Calculated properties

With PET-OMat-S (machine-learned potential), we obtain for Li6Ce2BiAs3 (Cm) a mean atomic volume of 19.9 Å^3/atom.

With r²SCAN+D3(BJ)-ATM, we obtain for Lu1 O6 Sc1 Y2 (P2_1/c) a mean atomic volume of 12.8 Å^3/atom.

With PET-MAD-S 1.6 (machine-learned potential), we obtain for SrSb2 (P21/m) a mean atomic volume of 32.4 Å^3/atom.

Calculations on Cs2 Pd1 Se1 Te1 (Pmc2_1) with AM05 yield a mean atomic volume of 35.1 Å^3/atom.

With r2SCAN meta-GGA, we obtain for Cu2 Fe1 Se4 Si1 (Fmm2) (remark: not the ground state) a mean atomic volume of 21.1 Å^3/atom.

Calculations on Pt5Cu (Cmmm) with r2SCAN meta-GGA yield a mean atomic volume of 14.8 Å^3/atom.

With HSE06 hybrid DFT, we obtain for Ag4 Au5 Cu1 (P2/m) a mean atomic volume of 17.0 Å^3/atom.

Calculations on Ag2 Cu2 Pd1 (Amm2) with r2SCAN meta-GGA yield a mean atomic volume of 14.5 Å^3/atom.